DFT results

oxidation of the Si–Ge bond in the SiGe cluster model SiH(GeH3)2-GeH3 by ClO⁻ in water, reactants plus 3 explicit H2O, etchant conc. 1 M, multistep oxidative route by LC-ωPBE-D3(BJ)/SMD//B3LYP-D4 (remark: this method missed its lab check; the change with temperature is unreliable; only the oxidant's O transfer was searched, and its Cl transfer may be much faster; ωB97M-V's barriers for Ge and SiGe are far above those from measured etch rates) -> log10 of the Eyring rate per bond in s⁻¹ (80 °C, 1 mol/L of etchant) -2.1
the aqueous cleavage of the Si-O bond of Si(OSiH3)3-OH (a cluster model of SiO2) by water (helped by ethylenediamine), 3 further explicit waters, etchant at 1 mol/L, associative path by ωB97M-V/C-PCM//B3LYP-D4 (remark: this method missed its lab check; the change with temperature is unreliable) -> log10 of the Eyring rate per bond in s⁻¹ (80 °C, 1 mol/L of etchant) 4.5